{"compound": "TiOsIr2 intermetallic", "space_group": "P4/mmm", "system": "(212)-oriented surface", "method": "DFT-r2SCAN", "E_surf [J/m2]": 2.88}
{"compound": "Ta9Ir8AuGa2Ge7", "space_group": "I-4m2", "system": "(001)-oriented surface", "method": "DFT-r2SCAN", "remark": "may be polar", "E_surf [J/m2]": 2.25}
{"compound": "SF4", "space_group": "Fdd2", "system": "(131)-oriented surface", "method": "r2SCAN+rVV10", "E_surf [J/m2]": 0.09}
{"compound": "tantalum copper silicide (TaCuSi)", "space_group": "P-62m", "system": "(21-31)-oriented surface", "method": "DFT-r2SCAN", "E_surf [J/m2]": 2.07}
{"compound": "TlTmTe2", "space_group": "R-3m", "system": "(0001) surface", "method": "r2SCAN+rVV10", "E_surf [J/m2]": 0.32}
{"compound": "sodium tantalum niobium oxide (Na3TaNb2O6)", "space_group": "P63/mmc", "system": "(10-10)-oriented surface", "method": "DFT-r2SCAN", "E_surf [J/m2]": 1.62}
{"compound": "half-Heusler HfCoBi", "space_group": "F-43m", "system": "(210)-oriented surface, no spin", "method": "DFT-r2SCAN", "E_surf [J/m2]": 1.81}
{"compound": "TiPdSn", "space_group": "P63mc", "system": "(0001) surface", "method": "DFT-r2SCAN", "remark": "may be polar", "E_surf [J/m2]": 1.47}
{"compound": "lithium tantalum nitride (LiTaN2)", "space_group": "R-3m", "system": "(0001)-oriented surface, another cut", "method": "r2SCAN+rVV10", "remark": "may be polar", "E_surf [J/m2]": 2.21}
{"compound": "GeTe3", "space_group": "P4/mmm", "system": "(210) surface", "method": "r2SCAN+rVV10", "remark": "perhaps lowered by a distortion", "E_surf [J/m2]": 0.29}
{"compound": "Li2MoSiN4", "space_group": "I-4", "system": "(101)-oriented surface", "method": "DFT-r2SCAN", "E_surf [J/m2]": 1.48}
{"compound": "LiCr(SeO3)2", "space_group": "P3", "system": "(10-11)-oriented surface", "method": "r2SCAN+U", "remark": "may be polar", "E_surf [J/m2]": 0.70}